DFT results

Ta2Rh4Zn3 (No. 12)
functional: r²SCAN
average imaginary part of the interband relative permittivity (800–2500 nm): 30

KAgHgBr4 (No. 11)
functional: r²SCAN+rVV10
hull distance: 56 meV atom⁻¹
cohesive energy Ec: 2.42 eV/atom
crystal density: 5.20 g/cm^3
heat of formation with spin-orbit effects included: -0.877 eV/atom

NiAu5Ga4 (No. 12)
functional: r²SCAN
average volume per atom: 17.4 Å^3/atom

Ba3CaAm2O9 (No. 164)
functional: r²SCAN
average volume per atom: 16.3 Å^3/atom